According to ωB97X-D3(BJ), the gas-phase proton-transfer reaction Mo(OH)Cl4 + H2O → Mo(OH)2Cl3 + HCl has a Mo-Cl distance (reacting bond in the first reactant) of 2.32 Å, a Mo-Cl Mayer bond order (reacting bond in the first reactant) of 1.05, a Hirshfeld charge on the Mo in the first reactant of 0.74 e, a H-O distance (reacting bond in the second reactant) of 0.96 Å and a H-O Mayer bond order (reacting bond in the second reactant) of 1.00.